baddeleyite-type hafnia, F dopant on an O site paired with a F dopant on an O site (F_O–F_O), charge -1, spin 1/2, on the O site with 3 Hf at a mean 2.08 Å and the O site with 3 Hf at a mean 2.08 Å, about C1 symmetry, nucleus: Hf with 6 O at 2.03 to 2.34 Å, 3.08 Å from the atom with the most spin by DD-PBE0 on HSE06 geometries (remark: hardly checked against measurements for such a metal; the orbital term is left out, and may be large; the isotropic part lacks core polarization) -> isotropic hyperfine coupling constant of ¹⁷⁷Hf 6.23 MHz, b(¹⁷⁷Hf) in A∥ = a + 2b 4.51 MHz